First-principles data

DFT-r2SCAN predicts that orthorhombic Eu2PdH4 (100) (Pnma) (top layer half a layer of Eu2H2, then Eu, 3 H, Pd, Pd, 3 H, Eu and Eu2H2, from the bulk band edges) (remark: The ionisation energy lies outside the usual range, so it may be wrong) has an E_vac − E_CBM of 1.27 eV.

DFT-r2SCAN gives monoclinic Cu2In2SeS3 (110) (C2) (top layer Cu, then S, from the bulk band edges) an ionisation energy of 5.14 eV.

DFT-r2SCAN predicts that GdCuAs2 (P4/nmm) has a shortest Cu–As distance of 2.49 angstrom, a minimum As–As interatomic distance of 2.76 angstrom and a shortest Gd–As distance of 2.97 angstrom.

DFT-r2SCAN predicts that a hole trapped by its own lattice distortion in rhombohedral SrAl2Sb2O7 (R32) has a trapping energy E_trap of 0.55 eV, an energy level above the valence band maximum of 1.49 eV, a strain energy of the distorted lattice of 0.94 eV and a migration barrier of 0.16 eV.

r2SCAN+U gives a disordered solid solution of Ti3VO7 (P1) a formation energy from the elements of -3.09 eV/atom.

r2SCAN+rVV10 with HSE06 band edges gives Br_S in rhombohedral gallium(II) sulfide (R-3m) (Δμ at the growth limit of lowest defect ΔHf) (remark: further charges may be stable) a formation energy with the Fermi level at midgap of 1.08 eV.

r2SCAN with HSE06 band edges gives V_Al in monoclinic Sr4AlNbO8 (P2_1/c) (remark: further charges may be stable) a ZPL (h⁺ capture at q = -2) of 2.33 eV and a reorganization energy for hole capture by the q = -2 defect of 2.09 eV.

DFT-HSE06 gives monoclinic SrAg2NiF6 (10-1) (P2_1/c) (top layer F, then F, F and Ag, from the bulk band edges) an E_vac − E_CBM of 3.09 eV.

r2SCAN+rVV10 with HSE06 band edges gives I_Se in tetragonal barium triselenide (P-42_1m) (atomic position 4e: 0.19, 0.69, 0.48) a PL FWHM (300 K, hole capture, initial charge 0) of 0.36 eV.

r2SCAN+rVV10 predicts that V_Se (q = 0) in orthorhombic tin monoselenide (Pnma) (selenium-rich environment) has an unrelaxed defect formation energy of 2.81 eV and a total moment difference (final − initial) of 0.0 μ_B.

r2SCAN with HSE06 band edges gives V_Sr in α-NaFeO2-type SrHfN2 (Δμ at the growth limit of lowest defect ΔHf) a formation energy with the Fermi level at midgap of 2.12 eV.

DFT-r2SCAN predicts that tetragonal NdAu2Ge2 (001) (I4/mmm) (top layer half a layer of Au, then Ge) has an outward displacement of the outermost Au atoms relative to the slab centre of -0.69 angstrom.

r2SCAN with HSE06 band edges predicts that Si_i in barium tetragermanate-type BaSi4O9 (P321) (Δμ at the growth limit of lowest defect ΔHf) has a defect formation energy of the +4 charge state for EF at the valence band edge of -10.19 eV, a defect formation energy of the +3 charge state for EF at the valence band edge of -6.35 eV, a defect formation energy of the +2 charge state for EF at the valence band edge of -2.40 eV, a defect formation energy of the +1 charge state for EF at the valence band edge of 2.19 eV, a defect formation energy of the 0 charge state for EF at the valence band edge of 6.31 eV and a defect formation energy of the -1 charge state for EF at the valence band edge of 11.20 eV.

DFT-HSE06 gives Mg_Cu in monoclinic Cu2HgGeSe2S2 (C2) a (+1/0) charge transition level above the VBM of 0.76 eV and a (+1/0) charge transition level below the CBM of 0.00 eV.

r2SCAN with HSE06 band edges predicts that Na_i in monoclinic Rb2Na3ReO6 (C2/m) (Δμ at the growth limit of lowest defect ΔHf) (remark: further charges may be stable) has a defect formation energy of the +1 charge state for EF at the valence band edge of -2.25 eV and a defect formation energy of the 0 charge state for EF at the valence band edge of 0.22 eV.

r2SCAN with HSE06 band edges predicts that vanadium on the tungsten site in rhombohedral Ba2SrWO6 (R-3) has a PL band width W(300 K) for electron capture by the 0 state of 0.78 eV.